Computed values

Fe2Ca2O5 [Pmc21] by r²SCAN+U -> FM stabilisation energy against the most favourable competing order -239 meV per magnetic atom